First-principles data

We ran ωB97M-V/SMD//B3LYP-D4 with no outer waters on aqueous [Pb(H2PO4)2(H2O)3] (roughly square pyramidal, singlet, ligand bound by 2 phosphoryl O, protonated at phosphoryl O ×4; ligand, in any protonation state: phosphate) and found that its highest occupied molecular orbital (HOMO) energy is -10.440 eV, its lowest unoccupied MO energy (orbital may be spatially diffuse) is 0.662 eV, its gas-to-solution transfer energy (continuum solvent model) is -208.5 kJ mol⁻¹ and its μ is 14.13 D.
We ran ωB97M-V/SMD//B3LYP-D4 with no outer waters on aqueous [Hf(C2H3O2)2(OH)4]²⁻ (distorted pentagonal bipyramidal, singlet, ligand bound by 3 carboxyl O; ligand, in any protonation state: acetate) and found that its highest occupied molecular orbital (HOMO) energy is -9.858 eV, its lowest unoccupied MO energy (orbital may be spatially diffuse) is 0.928 eV, its gas-to-solution transfer energy (continuum solvent model) is -843.2 kJ mol⁻¹ and its magnitude of the dipole moment with the center of mass as origin is 10.15 D.
We ran ωB97M-V/SMD//B3LYP-D4 with no outer waters on the aqueous [La(C2H3O2)(OH)(H2O)7]⁺ ion (capped square antiprismatic, singlet, ligand bound by 1 carboxyl O; ligand, in any protonation state: acetate) and found that its highest occupied molecular orbital (HOMO) energy is -10.239 eV, its lowest unoccupied MO energy (orbital may be spatially diffuse) is 0.396 eV, its gas-to-solution transfer energy (continuum solvent model) is -384.1 kJ mol⁻¹ and its magnitude of the dipole moment with the center of mass as origin is 5.85 D.
When [Mo(C4H3O6)(OH)(H2O)2] dissolved in water (octahedral, triplet, ligand bound by 1 alcohol O and 2 carboxyl O, protonated at alcohol O; ligand, in any protonation state: L-tartrate) is calculated with ωB97M-V/SMD//B3LYP-D4 with no outer waters, the highest occupied molecular orbital (HOMO) energy is -8.950 eV, the lowest unoccupied MO energy (orbital may be spatially diffuse) is -0.496 eV, the gas-to-solution transfer energy (continuum solvent model) is -234.7 kJ mol⁻¹ and the μ is 19.24 D.
When [WO(H2PO4)(OH)2(H2O)2] dissolved in water (distorted octahedral, doublet, ligand bound by 1 phosphoryl O, protonated at phosphoryl O ×2; ligand, in any protonation state: phosphate) is calculated with ωB97M-V/SMD//B3LYP-D4 with no outer waters, the highest occupied molecular orbital (HOMO) energy is -8.150 eV, the lowest unoccupied MO energy (orbital may be spatially diffuse) is 0.503 eV, the gas-to-solution transfer energy (continuum solvent model) is -214.7 kJ mol⁻¹ and the μ is 18.17 D.
We ran ωB97M-V/SMD//B3LYP-D4 with no outer waters on [Co(C8H4O4)(H2O)5] dissolved in water (octahedral, quartet, ligand bound by 1 carboxyl O; ligand, in any protonation state: phthalate) and found that its highest occupied molecular orbital (HOMO) energy is -9.102 eV, its lowest unoccupied MO energy (orbital may be spatially diffuse) is 0.582 eV, its gas-to-solution transfer energy (continuum solvent model) is -231.0 kJ mol⁻¹ and its μ is 17.79 D.
We ran ωB97M-V/SMD//B3LYP-D4 with no outer waters on [ScF2(OH)(H2O)3] dissolved in water (distorted octahedral, S = 0) and found that its highest occupied molecular orbital (HOMO) energy is -10.574 eV, its lowest unoccupied MO energy (orbital may be spatially diffuse) is 0.529 eV, its gas-to-solution transfer energy (continuum solvent model) is -251.4 kJ mol⁻¹ and its μ is 18.69 D.
We ran ωB97M-V/SMD//B3LYP-D4 with no outer waters on the [Co(C6H5N3)(OH)(H2O)4]2+ cation in aqueous media (octahedral, singlet, ligand bound by 1 ring N, protonated at ring N; ligand, in any protonation state: benzotriazole) and found that its highest occupied molecular orbital (HOMO) energy is -9.452 eV, its lowest unoccupied MO energy (orbital may be spatially diffuse) is -0.611 eV, its gas-to-solution transfer energy (continuum solvent model) is -858.6 kJ mol⁻¹ and its magnitude of the dipole moment with the center of mass as origin is 13.36 D.
We ran ωB97M-V/SMD//B3LYP-D4 with no outer waters on aqueous [B(C2H4NO2)(C2H5NO2)(OH)2] (tetrahedral, singlet, ligand bound by 1 amine N and 1 carboxyl O, protonated at amine N; ligand, in any protonation state: glycinate) and found that its highest occupied molecular orbital (HOMO) energy is -10.063 eV, its lowest unoccupied MO energy (orbital may be spatially diffuse) is 0.749 eV, its gas-to-solution transfer energy (continuum solvent model) is -194.5 kJ mol⁻¹ and its μ is 9.21 D.
When the [Co(C6H5N3)2(H2O)4]2+ cation in aqueous media (octahedral, quartet, ligand bound by 2 ring N, protonated at ring N ×2; ligand, in any protonation state: benzotriazole) is calculated with ωB97M-V/SMD//B3LYP-D4 with no outer waters, the highest occupied molecular orbital (HOMO) energy is -9.241 eV, the lowest unoccupied MO energy (orbital may be spatially diffuse) is 0.067 eV, the gas-to-solution transfer energy (continuum solvent model) is -717.2 kJ mol⁻¹ and the magnitude of the dipole moment with the center of mass as origin is 11.24 D.
When the [Ce(C6H4NO2)(H2O)7]2+ cation in aqueous media (capped square antiprismatic, doublet, ligand bound by 1 carboxyl O and 1 ring N; ligand, in any protonation state: picolinate) is calculated with ωB97M-V/SMD//B3LYP-D4 with no outer waters, the highest occupied molecular orbital (HOMO) energy is -8.981 eV, the lowest unoccupied MO energy (orbital may be spatially diffuse) is 0.253 eV, the gas-to-solution transfer energy (continuum solvent model) is -965.6 kJ mol⁻¹ and the magnitude of the dipole moment with the center of mass as origin is 24.23 D.
We ran ωB97M-V/SMD//B3LYP-D4 with no outer waters on the [Sn(C3H4N2)2(H2O)3]2+ cation in aqueous media (roughly square pyramidal, singlet, ligand bound by 2 ring N, protonated at ring N ×2; ligand, in any protonation state: pyrazole) and found that its highest occupied molecular orbital (HOMO) energy is -9.853 eV, its lowest unoccupied MO energy (orbital may be spatially diffuse) is 0.333 eV, its gas-to-solution transfer energy (continuum solvent model) is -749.7 kJ mol⁻¹ and its magnitude of the dipole moment with the center of mass as origin is 8.41 D.
We ran ωB97M-V/SMD//B3LYP-D4 with no outer waters on the [WO2(C2HO4)(C2O4)(OH)]²⁻ dianion in the aqueous phase (distorted octahedral, singlet, ligand bound by 3 carboxyl O, protonated at carboxyl O; ligand, in any protonation state: oxalate) and found that its highest occupied molecular orbital (HOMO) energy is -10.092 eV, its lowest unoccupied MO energy (orbital may be spatially diffuse) is 0.516 eV, its gas-to-solution transfer energy (continuum solvent model) is -709.2 kJ mol⁻¹ and its magnitude of the dipole moment with the center of mass as origin is 9.85 D.
When the monoanion [Sb(H2PO4)(OH)5]⁻ in water solution (octahedral, singlet, ligand bound by 1 phosphoryl O, protonated at phosphoryl O ×2; ligand, in any protonation state: phosphate) is calculated with ωB97M-V/SMD//B3LYP-D4 with no outer waters, the highest occupied molecular orbital (HOMO) energy is -10.864 eV, the lowest unoccupied MO energy (orbital may be spatially diffuse) is 0.229 eV, the gas-to-solution transfer energy (continuum solvent model) is -311.7 kJ mol⁻¹ and the magnitude of the dipole moment with the center of mass as origin is 15.08 D.
When the [Ru(C3H2O4)2(H2O)2]²⁻ dianion in the aqueous phase (octahedral, singlet, ligand bound by 4 carboxyl O; ligand, in any protonation state: malonate) is calculated with ωB97M-V/SMD//B3LYP-D4 with no outer waters, the highest occupied molecular orbital (HOMO) energy is -7.165 eV, the lowest unoccupied MO energy (orbital may be spatially diffuse) is 0.773 eV, the gas-to-solution transfer energy (continuum solvent model) is -846.9 kJ mol⁻¹ and the magnitude of the dipole moment with the center of mass as origin is 16.29 D.
We ran ωB97M-V/SMD//B3LYP-D4 with no outer waters on the [WOCl(OH)4]²⁻ dianion in the aqueous phase (spin-1/2 octahedral complex) and found that its highest occupied molecular orbital (HOMO) energy is -7.011 eV, its lowest unoccupied MO energy (orbital may be spatially diffuse) is 0.869 eV, its gas-to-solution transfer energy (continuum solvent model) is -863.6 kJ mol⁻¹ and its magnitude of the dipole moment with the center of mass as origin is 2.95 D.